Calculated properties

Q: What does DFT (r2SCAN) give for ZnMgTe<sub>2</sub> (P-4m2) (superlattice with 1/1 periodicity)?
A: The average volume per atom is 31.2 Å^3/atom.

Q: What does HISS give for BeCdGe2P4 (I-4)?
A: The average volume per atom is 19.6 Å^3/atom.